Calculated properties

compound  symmetry  functional  result
rhombohedral Sr2NBr  R-3m, rhombohedral  r2SCAN meta-GGA  in-plane (ab) hole effective mass 9.8 m_e; effective mass of holes in the c direction 45 m_e
α-Pb3O2(SO4)  -  r2SCAN+rVV10  hole effective mass along [100] 1.6 m_e; hole effective mass along b 2.7 m_e
rhombohedral VHTe2  R3m, rhombohedral  r2SCAN+rVV10  in-plane (ab) hole effective mass 0.59 m_e; effective mass of holes in the c direction 1.8 m_e
tetragonal MnGa2Se4  I-42m, tetragonal  r2SCAN meta-GGA  in-plane (ab) hole effective mass 0.72 m_e; effective mass of holes in the c direction 19 m_e
Ba3BiAs  P21/c  r2SCAN+rVV10  hole effective mass at 2 degrees from the crystallographic c direction 1.2 m_e; hole effective mass along b 1.6 m_e; hole effective mass at 2° from the a* axis 7.5 m_e
MnSc2TiO6  P21/c  r2SCAN+U  hole effective mass along b 15 m_e; hole effective mass at 12 degrees from the crystallographic c direction 22 m_e
orthorhombic Ta2Pd3S8  Pbam, orthorhombic  r2SCAN meta-GGA  hole effective mass along [100] 1.1 m_e; effective mass of holes in the c direction 1.2 m_e; hole effective mass along b 1.8 m_e
LiHgOCl  Pmma  r2SCAN+rVV10  hole effective mass along [100] 0.59 m_e; hole effective mass along b 1.6 m_e; effective mass of holes in the c direction 20 m_e